{"compound": "tetragonal CoGa3", "space_group": "P42/mnm, No. 136", "method": "r2SCAN", "n(Co 3d) per atom summed over filled states": 8.0, "cobalt 3d band centre (filled states only, Fermi level at zero) [eV]": -2.31, "n(Ga 4s) per atom summed over filled states": 1.1, "gallium 4s band centre (filled states only, Fermi level at zero) [eV]": -6.72, "n(Ga 4p) per atom summed over filled states": 2.0, "gallium 4p band centre (filled states only, Fermi level at zero) [eV]": -4.42}
{"compound": "tetragonal ScMgPd2", "space_group": "P4/mmm, No. 123", "method": "r2SCAN", "n(Sc 3d) per atom summed over filled states": 1.8, "scandium 3d band centre (filled states only, Fermi level at zero) [eV]": -2.57, "n(Pd 4d) per atom summed over filled states": 9.4, "palladium 4d band centre (filled states only, Fermi level at zero) [eV]": -3.51}
{"compound": "tetragonal ThZn3Ga", "space_group": "I4mm, No. 107", "method": "r2SCAN", "n(Ga 4s) per atom summed over filled states": 1.3, "gallium 4s band centre (filled states only, Fermi level at zero) [eV]": -6.80, "n(Ga 4p) per atom summed over filled states": 3.0, "gallium 4p band centre (filled states only, Fermi level at zero) [eV]": -2.72}
{"compound": "KGa3Cl8", "space_group": "C2/m", "method": "r2SCAN+rVV10", "n(K 3p) per atom summed over filled states": 6.0, "occupied K 3p band center relative to the valence band maximum [eV]": -11.91, "n(Ga 4s) per atom summed over filled states": 1.2, "occupied Ga 4s band center relative to the valence band maximum [eV]": -4.54, "n(Ga 4p) per atom summed over filled states": 1.2, "n(Cl 3p) per atom summed over filled states": 5.4}
{"compound": "monoclinic C6H24B2CrN2", "space_group": "C2/c, No. 15", "method": "r2SCAN+rVV10", "n(B 2p) per atom summed over filled states": 2.8, "occupied B 2p band center relative to the valence band maximum [eV]": -3.27, "n(C 2p) per atom summed over filled states": 3.0, "occupied C 2p band center relative to the valence band maximum [eV]": -6.36}
{"compound": "tetragonal CeFe2Ge2", "space_group": "I4/mmm, No. 139", "method": "r2SCAN", "n(Ce 5d) per atom summed over filled states": 2.4, "cerium 5d band centre (filled states only, Fermi level at zero) [eV]": -2.65, "n(Ce 4f) per atom summed over filled states": 1.1, "cerium 4f band centre (filled states only, Fermi level at zero) [eV]": -0.43, "n(Fe 3d) per atom summed over filled states": 6.7, "iron 3d band centre (filled states only, Fermi level at zero) [eV]": -2.72}
{"compound": "triclinic LiLa2CrO6", "space_group": "P-1, No. 2", "method": "r2SCAN+U", "n(O 2p) per atom summed over filled states": 4.8, "occupied O 2p band center relative to the valence band maximum [eV]": -3.35}
{"compound": "cubic SrAu4Bi", "space_group": "F-43m, No. 216", "method": "r2SCAN", "n(Au 5d) per atom summed over filled states": 9.8, "gold 5d band centre (filled states only, Fermi level at zero) [eV]": -4.28, "n(Bi 6s) per atom summed over filled states": 1.9, "bismuth 6s band centre (filled states only, Fermi level at zero) [eV]": -10.85, "n(Bi 6p) per atom summed over filled states": 3.8, "bismuth 6p band centre (filled states only, Fermi level at zero) [eV]": -2.50}
{"compound": "orthorhombic Tb2SiO4Se", "space_group": "Pbcm, No. 57", "method": "r2SCAN", "n(Tb 5d) per atom summed over filled states": 1.3, "occupied Tb 5d band center relative to the valence band maximum [eV]": -4.67, "n(Si 3p) per atom summed over filled states": 0.9, "occupied Si 3p band center relative to the valence band maximum [eV]": -6.84, "n(O 2p) per atom summed over filled states": 5.0, "occupied O 2p band center relative to the valence band maximum [eV]": -5.25}
{"compound": "orthorhombic Pt14CuGa", "space_group": "Amm2, No. 38", "method": "r2SCAN", "n(Pt 5d) per atom summed over filled states": 8.9, "platinum 5d band centre (filled states only, Fermi level at zero) [eV]": -3.39, "n(Cu 3d) per atom summed over filled states": 9.8, "copper 3d band centre (filled states only, Fermi level at zero) [eV]": -2.30, "n(Ga 4s) per atom summed over filled states": 1.2, "gallium 4s band centre (filled states only, Fermi level at zero) [eV]": -7.65}
{"compound": "monoclinic RbFeCrS3", "space_group": "P21/m, No. 11", "method": "r2SCAN", "n(S 3p) per atom summed over filled states": 4.8, "sulfur 3p band centre (filled states only, Fermi level at zero) [eV]": -3.54}
{"compound": "rhombohedral Fr4KLiGa2F12", "space_group": "R-3m, No. 166", "method": "r2SCAN", "n(F 2p) per atom summed over filled states": 5.7, "occupied F 2p band center relative to the valence band maximum [eV]": -0.96}
{"compound": "Na3Ho3HfS8", "space_group": "R-3m", "method": "r2SCAN", "n(Ho 5d) per atom summed over filled states": 1.8, "n(Hf 5d) per atom summed over filled states": 2.5, "n(S 3p) per atom summed over filled states": 4.8, "occupied S 3p band center relative to the valence band maximum [eV]": -1.72}
{"compound": "orthorhombic CH6CdCl3N3", "space_group": "Pnma, No. 62", "method": "r2SCAN+rVV10", "n(H 1s) per atom summed over filled states": 0.5, "occupied H 1s band center relative to the valence band maximum [eV]": -6.98, "n(Cl 3p) per atom summed over filled states": 5.7, "occupied Cl 3p band center relative to the valence band maximum [eV]": -1.26}
{"compound": "monoclinic lanthanum scandium borate (LaSc3(BO3)4)", "space_group": "C2/c, No. 15", "method": "r2SCAN", "n(La 5d) per atom summed over filled states": 1.0, "occupied La 5d band center relative to the valence band maximum [eV]": -2.97, "n(La 4f) per atom summed over filled states": 0.2, "occupied La 4f band center relative to the valence band maximum [eV]": -2.01, "n(Sc 3d) per atom summed over filled states": 1.1, "occupied Sc 3d band center relative to the valence band maximum [eV]": -3.19}
{"compound": "orthorhombic Ni8Sn2Sb", "space_group": "Immm, No. 71", "method": "r2SCAN", "n(Sb 5s) per atom summed over filled states": 1.6, "antimony 5s band centre (filled states only, Fermi level at zero) [eV]": -11.17, "n(Sb 5p) per atom summed over filled states": 3.6, "antimony 5p band centre (filled states only, Fermi level at zero) [eV]": -5.30}